{"compound": "ordered Sn0.5Ge0.5Se2", "space_group": "P-42c, tetragonal", "method": "SevenNet-l3i5 (machine-learned potential)", "V/N [Å3/atom]": 31}
{"compound": "C5H6IN3O2", "space_group": "P212121, orthorhombic", "system": "external pressure of 0.5 GPa", "method": "rVV10", "remark": "doubtful", "reciprocal of the direction-averaged inverse hole effective mass [m₀]": 8.289}